First-principles data

Calculations on an isolated [001] nanowire with a diameter of 0.41 nm, made of HfSi₂ [Cmcm, orthorhombic] (longitudinal transport at 300 K, one 3-atom HfSi₂ unit per period) with r2SCAN (remark: not checked against measurements; magnetic here, unlike the bulk, perhaps spuriously; functionals differ widely on its moments; another spin state competes; very sensitive to the Fermi level) yield a ballistic conductance of 1.26 G₀, a G_ballistic/A of 0.733 ×10¹⁵ S/m², a per-area ballistic conductance ratio (G/A)/(G/A)_bulk of 1.76, a fraction of bulk conductivity at the same constant scattering time of 0.983 and a majority-spin fraction of the ballistic conductance of 60 %.
With PBEsol on rescaled r2SCAN geometries, we obtain for an isolated [101̄0] nanowire with a diameter of 0.82 nm, made of Ta₂N [P3̄m1, trigonal] (longitudinal transport at 300 K, one 21-atom Ta₁₄N₇ unit per period) (remark: not checked against measurements) a Sharvin conductance at a Fermi-level offset of -0.2 eV of 0.777 G₀, a Sharvin conductance at a Fermi-level offset of -0.1 eV of 1.65 G₀, a Sharvin conductance at a Fermi-level offset of +0.1 eV of 2.17 G₀ and a Sharvin conductance at a Fermi-level offset of +0.2 eV of 2.57 G₀.
Calculations on a free-standing 1.56 nm diameter [2-1-10] nanowire of TaN [P-6m2] (52 atoms per repeat, as Ta26N26, 300 K, current along the wire) with RPBE on rescaled r2SCAN geometries (remark: not checked against measurements) yield a Sharvin conductance at a Fermi-level offset of -0.2 eV of 11.2 G₀, a Sharvin conductance at a Fermi-level offset of -0.1 eV of 11.7 G₀, a Sharvin conductance at a Fermi-level offset of +0.1 eV of 10.3 G₀ and a Sharvin conductance at a Fermi-level offset of +0.2 eV of 9.65 G₀.